Computed values

the reaction CH3C(C)CHC(C)CH* → CH3C(C)CHC(C)C* + H* on Ru(0001)
functional: RPBE//rev-vdW-DF2
transition-state energy relative to the adsorbed reactant: 0.61 eV